Computed values

formula; symmetry; system; method; remark; result
amorphous multicomponent oxide with In, Ga and Zn cations in a mole ratio of 1:4:1; -; Ga atom (bonded to 4 O at 1.82 to 1.88 Å) (the 3rd highest in coupling of 3 such), undefected host, quenched structure no. 6; LAK on r2SCAN geometries; "such values missed their lab check; a learned potential made the glass"; gallium-71 quadrupolar coupling C_Q -12.7 MHz
ScAl7N8; Cm; interstitial Au, an ordered alloy; HSE06; "a lower state may be missing; spin-orbit coupling matters here, and is left out; less sure for a partly filled d or f shell; the host's gap may be too narrow; this method missed its lab check"; "E(+/−) - E_VBM 3.94 eV; E_CBM - E(+/−) 1.40 eV"
Ru(Me-amd)2(CO)2 adsorbed on Al-terminated RuAl(100) precovered with 1.9 Me-amd per nm²; -; 1.61 nm² cell, Me-amd: N,N'-dimethylacetamidinate; rev-vdW-DF2; this method missed its lab check on clean surfaces; "adsorption energy E_ads (negative = bound) -1.93 eV; adsorption energy difference from the bare surface (positive if weaker) 0.26 eV"
La,H-codoped monoclinic HfO2 (P21/c) with La on 6.25% of cation sites and H on 3.12% of anion sites; -; fully relaxed Hf30La2O62H2 supercell, one special quasi-random structure; LDA; not checked against measurements; computed energy gap (counting any defect levels) 4.0 eV
interstitial O in amorphous In-Zn oxide (In:Zn = 1:2); -; -; DD-PBE0; "a learned potential made the glass; not checked against measurements; it may sooner change its charge at most sites; a lower hop is often missed"; standard deviation over sites of the lowest single-hop barrier (charge 0, the O-O bond passes to another pair of O) 0.22 eV
metal-ferroelectric-metal stack of (001)-oriented P4mm BaTiO3 and Pt(001) electrodes at zero bias; -; 17 cation planes thick, ending in BaO, fcc Pt strained to fit the film, abrupt single-domain model, with Ca in place of all the outermost cations at its top interface, polarized away from the top interface, reached by spontaneous reversal from the opposite polarity, planes counted from the interface that the polarization points away from; r2SCAN+rVV10; not checked against measurements; "out-of-plane polar displacement of cations relative to anions in cation layer 7 0.14 Å; out-of-plane polar displacement of cations relative to anions in cation layer 8 0.15 Å; out-of-plane polar displacement of cations relative to anions in cation layer 9 0.14 Å; out-of-plane polar displacement of cations relative to anions in cation layer 10 0.15 Å; out-of-plane polar displacement of cations relative to anions in cation layer 11 0.14 Å; out-of-plane polar displacement of cations relative to anions in cation layer 12 0.15 Å"
ordered Hf0.5Zr0.5O2; Pc; H_i-Ti_Hf associate, polar o-phase, (001) planes stacked Hf/Zr/Hf/Zr, q = +1; r²SCAN; -; "Bader charge on a single O atom at 3.1 Å from the defect centre -1.35 e; Bader charge on a single Zr atom at 3.1 Å from the defect centre 2.65 e; Bader charge on a single Hf atom at 3.1 Å from the defect centre 2.65 e; Bader charge on a single Hf atom at 3.2 Å from the defect centre 2.65 e; Bader charge on a single O atom at 3.3 Å from the defect centre -1.34 e; 2-atom average of the O net atomic charge (Bader) at 3.6 Å from the defect center -1.35 e"
ordered AlSb0.125As0.875; F-43m; point defect O_As, ordered alloy, 24g Wyckoff site, 4-fold Al coordination, average bond length 2.47 Å; r²SCAN; -; "distance between O and its nearest neighbor Al in the +1 charge state 1.92 Å; displacement of O from the lattice site in charge state +1 0.67 Å; distance between O and its nearest neighbor Al in the -1 charge state 1.76 Å; displacement of O from the lattice site in charge state -1 1.01 Å"
hexagonal boron nitride; -; Be_B-Be_B associate, at the measured lattice, charge +1, spin 3/2, about C1 symmetry, nucleus: N with 1 B at 1.43 Å and 2 Be at 1.58 to 1.62 Å, with the most spin; HSE06; -; "¹⁴N Fermi contact hyperfine constant 7.98 MHz; dipolar hyperfine coupling T of ¹⁴N (A∥ = A_iso + 2T) 11.6 MHz; ¹⁴N nuclear quadrupole coupling constant 5.78 MHz; asymmetry parameter η 0.30; integrated spin magnetization in the atom's Voronoi volume 0.760 electrons; local s-channel spin population (PAW-sphere projection) 0.018 electrons"
aminated m-HfO2(001) with 3.8 NH2 and 3.8 OH per nm², all in bridging positions; -; recoil ejection of H from the surface, 6.002 eV H recoil perpendicular to and away from the surface, site 1.39 Å below the outermost atom, 1 H–O surface bond, cell area 1.06 nm², 0 K, one run; r2SCAN molecular dynamics; -; force on H at 40.21 fs (positive back toward the surface) 0.01 eV/Å
MoOCl4 adsorbed on Mo(321) already carrying 7.2 CH3 adsorbates per square nanometre; -; cell cross-section 1.11 nm^2; rev-vdW-DF2; "the layer rearranges into a higher form than its reference, and a lower one may exist; the search may have missed a lower arrangement of the layer"; "net QTAIM charge on the adsorbate -2.20 e; change in work function due to adsorption 0.86 eV; ω_max of the adsorbate (harmonic) 583 1/cm"
clean Co(0001); -; ordered monolayer of the carboxylic acid C13H23F3O2 (R-COOH → RCOO* + ½ H2, R = 12,12,12-trifluorododecyl), 3.81 molecules/nm², 1 per cell; optB88-vdW on rev-vdW-DF2 geometries; not checked against measurements; reaction energy per molecule relative to the uncoated surface and gas-phase molecules (negative = favorable) -2.45 eV
aluminium nitride; -; Mg_Al-Ge_Al associate, charge -1, spin 1/2, about C1 symmetry, nucleus: N with 3 Al at 1.86 to 1.88 Å and 1 Ge at 1.99 Å, 1.99 Å from the atom with the most spin; HSE06; this charge is never the stable one; "¹⁴N Fermi contact hyperfine constant 74.5 MHz; dipolar hyperfine coupling T of ¹⁴N (A∥ = A_iso + 2T) 6.55 MHz; ¹⁴N nuclear quadrupole coupling constant 1.25 MHz; asymmetry parameter η 0.38; integrated spin magnetization in the atom's Voronoi volume 0.148 electrons; local s-channel spin population (PAW-sphere projection) 0.024 electrons"
reaction [Ge(OH)6]²⁻ + C2H5NO2 ⇌ [Ge(C2H3NO2)(OH)4]²⁻ + 2 H2O in aqueous solution; -; ligand, in any protonation state: acetohydroxamate; r2SCAN-D4/SMD//B3LYP-D4 with no outer waters; not checked against measurements, and ωB97M-V/SMD's mean absolute error on binding constants is 9.3 log units; log10 equilibrium constant (25 °C) 9.0
amorphous ternary oxide containing indium and gallium in a mole ratio of 1 to 2; -; "O atom (bonded to 3 Ga; 3.95 Å from the defect) at an O vacancy (charge +2; the missing O was bonded to 2 In and 1 Ga; nearest metals In at 1.6 Å, Ga at 2.6 Å, In at 2.6 Å, Ga at 3.1 Å and Ga at 3.6 Å)"; r²SCAN; "such values missed their lab check; a learned potential made the glass; includes a lasting rearrangement of the glass"; "¹⁷O quadrupole coupling C_Q (eQV_zz/h) 5.47 MHz; electric field gradient asymmetry parameter 0.52"
fluorinated anatase TiO2(101), with 5.2 terminal F and 5.2 bridging F per nm², after replacing 3.4 O per nm² by 2 F each; -; removal of one surface atom as TiF4(g), 1.16 nm² cell; rev-vdW-DF2//r2SCAN+rVV10; "not checked against measurements; a rebuilt layer, which a real surface needn't reach; an upper bound"; E_removal (easiest site found, any ligands from the surface) 1.35 eV